Simulation summary

formula, space group, case, functional, remark, result
CoTa2O6, P42/mnm, at 600 K, r²SCAN+U, -, lattice thermal conductivity 3.3 W/(m K); isotopically pure lattice thermal conductivity 3.3 W/(m K); lattice thermal conductivity in 100 nm grains 2.8 W/(m K); lattice thermal diffusivity 0.98 mm²/s; isochoric heat capacity 3.33 MJ/(m³ K); heat capacity weighted anharmonic linewidth percent of frequency 7.6
gamma-GaSe, #160, holes, PBEsol on HSE06 bands+SOC, -, density of states mass of all valleys at 300 K 0.62 m_e; effective density of states at 300 K 1.2 ×10¹⁹ per cm³; modelled Seebeck coefficient at 1e18 per cm3 at 300 K 390 μV/K; modelled highest power factor at 300 K 7.5 μW/(cm K²); electronic permittivity 6.70; static permittivity 8.8
Ba3CrNb2O9, P-3m1, -, r²SCAN+U, -, vibrational free energy (50 K) 57 meV/atom; vibrational free energy (100 K) 56 meV/atom; vibrational free energy (200 K) 46 meV/atom; vibrational free energy (298 K) 27 meV/atom; vibrational free energy (600 K) -66 meV/atom; vibrational free energy (1000 K) -247 meV/atom
orthorhombic C5H4O4, #63, -, r²SCAN+rVV10, -, calculated band gap 4.54 eV
TbIr2Si2, I4/mmm, -, DFT (r2SCAN), -, resistivity rise at 300 K 0.38 % per K; resistivity at 77 K 2.9 μΩ cm; resistivity of 8nm wire along best of three axes at 300 K 22 μΩ cm; current weighted mean free path at 300 K 10 nm; Drude lifetime at 300 K 13 fs; electronic thermal conductivity by Wiedemann Franz at 300 K 39 W/(m K)
MoN2, P63/mmc, -, r²SCAN+SOC, "The undoped crystal's own electrons and holes change the coefficient by 10 μV/K or more up to 10¹⁸ per cm³ at 900 K, and the second set's often at heavier doping and lower temperature too. Those values hang on the gap, and on giving electrons and holes the same relaxation time. r2SCAN usually makes a gap too narrow. HSE06 gives these bands a gap of 1.50 eV", "undoped Seebeck coefficient (a, 600 K) 461 μV/K; undoped Seebeck coefficient (a, 900 K) 237 μV/K; undoped Seebeck coefficient (c, 600 K) 278 μV/K; undoped Seebeck coefficient (c, 900 K) 221 μV/K"
orthorhombic ordered PbZr0.6Ti0.4O3, #35, -, DFT (r2SCAN), -, largest electrons' part of the Pockels coefficient 1.50 pm/V
monoclinic ZnAu2F8, #14, conduction-band electrons, r²SCAN+SOC, -, highest power factor over relaxation time (300 K) 19 ×10¹⁰ W/(m K² s); highest power factor over relaxation time (600 K) 35 ×10¹⁰ W/(m K² s); highest power factor over relaxation time (900 K) 41 ×10¹⁰ W/(m K² s)
AlTaO4, C2/m, "Ta 4f core level, reference: tantalum, in space group 229", DFT (r2SCAN), -, binding energy from the valence band top 23.47 eV; binding energy shift 1.87 eV; initial state part of the shift -0.31 eV; screening part of the shift 2.18 eV
CaHI, P4/nmm, -, r²SCAN+rVV10, -, mean phonon frequency (Ca) 171 cm-1; mean phonon frequency (H) 899 cm-1; mean phonon frequency (I) 78 cm-1
orthorhombic Ba2CuO3, #71, -, DFT (r2SCAN), -, percent change of axes for 1 percent of volume (a) 0.39; percent change of axes for 1 percent of volume (b) 0.33; percent change of axes for 1 percent of volume (c) 0.28
monoclinic Pd(SeO3)2, #14, -, DFT (r2SCAN), -, electronic permittivity 5.50; ionic permittivity 3.51; refractive index 2.35; birefringence 0.303; reflectance below the gap 0.162; electronic polarisability 18.6 Å³ per formula unit